{"formula": "low-cristobalite SiO2(101) with 4.9 NH2 per square nanometre", "case": "etch step (*O)3Si(NH2) + HCl(g) → (*O)3SiCl + NH3(g) (HCl replacing NH2), simulation cell of 1.63 nm²", "xc": "r²SCAN+rVV10", "remark": "the saddle covers only a later part of the step; the surface is metastable, as it has a lower form; charges from the smooth valence density", "AIM atomic charge of the reacting Si at the TS geometry [e]": 3.17, "AIM atomic charge of the reacting N at the TS geometry [e]": -1.28, "AIM atomic charge of the reacting Cl at the TS geometry [e]": -0.77, "AIM atomic charge of the reacting H at the TS geometry [e]": 0.41}